Simulation summary

According to PBEsol ΔSCF on r²SCAN+rVV10 geometries, a surface O atom (bonded to Si, and to Si of the adsorbate; 0.4 Å below the adsorbate-free surface's top heavy atom) beside the adsorbed product of the step O-SiHMe(OEt)* + H2O → O-SiHMe(OH)* + EtOH (earlier: SiHMe(OEt)2 binds at O-H and loses OEt as EtOH) on a-SiO2 functionalized with OH at 4.1 groups/nm² (surface concentration Γ = 0.69 nm⁻²) (remark: its lab check passed, but had no case like this; one small patch, and a learned potential made the glass; the surface is metastable, as it has a lower form; the product may have lower forms) has an O 1s core ionization energy (relative to the vacuum level of the surface with no adsorbate, calibrated using one experimental peak) of 537.94 eV and an EB(O 1s) − EB(substrate O 1s) of -0.22 eV.
According to HSE06 ΔSCF on r²SCAN+rVV10 geometries, a surface O atom (bonded to 2 Zn, and to Si of the adsorbate; level with the adsorbate-free surface's top heavy atom) beside reacted Si2H6 (split into H4Si2 (on O and Zn) and 2 × H (on Zn)) on wurtzite (B4) ZnO with a bare (10-10) surface (surface concentration Γ = 0.75 nm⁻²) (remark: its lab check passed, but had no case like this; other products may be lower) has an O 1s core ionization energy (relative to the vacuum level of the surface with no adsorbate, calibrated using one experimental peak) of 536.53 eV and an EB(O 1s) − EB(substrate O 1s) of 1.16 eV.
According to HSE06 ΔSCF on r²SCAN+rVV10 geometries, an O atom (bonded to N, and to Hf of the surface) of intact adsorbed N2O on fluorine-terminated m-HfO2(001) with a bridging F density of 7.6 nm⁻² (surface concentration Γ = 0.95 nm⁻²) (remark: its lab check passed, but had no case like this; one of several forms of this termination; the surface is metastable, as it has a lower form) has an O 1s core ionization energy (relative to the vacuum level of the surface with no adsorbate, calibrated using one experimental peak) of 541.51 eV and an EB(O 1s) − EB(substrate O 1s) of 5.03 eV.
According to PBEsol ΔSCF on r²SCAN+rVV10 geometries, an O atom (in Cl2OV; bonded to V; accepting an H bond from O) of the adsorbed product of the step O-H* + VOCl3 → O-VOCl2* + HCl on hydroxylated (0001) surface of α-Al2O3 with a bridging OH density of 15.3 nm⁻² (surface concentration Γ = 0.73 nm⁻²) (remark: its lab check passed, but had no case like this; the product may have lower forms; less sure, as electrons probably drifted into a level that the hole pulls down) has an O 1s core ionization energy (relative to the vacuum level of the surface with no adsorbate, calibrated using one experimental peak) of 535.00 eV and an EB(O 1s) − EB(substrate O 1s) of 0.66 eV.